First-principles data

Mg5InAl [C2/c] by r2SCAN → interband ε2 at 0.5 eV 96, interband ε2 at 0.75 eV 67, interband ε2 at 1 eV 57, interband ε2 at 1.25 eV 71, interband ε2 at 1.5 eV 49, interband ε2 at 2 eV 20
Ni3Ga4 [Ia-3d] by r2SCAN → interband ε2 at 0.5 eV 89, interband ε2 at 0.75 eV 52, interband ε2 at 1 eV 29, interband ε2 at 1.25 eV 22, interband ε2 at 1.5 eV 22, interband ε2 at 2 eV 12
ZrV6Ge6 [P6/mmm] by r2SCAN → interband ε2 at 3 eV 15, interband ε2 at 5 eV 15
Ca3YPt8 [R3m] by r2SCAN → interband ε2 at 3 eV 12, interband ε2 at 5 eV 5.4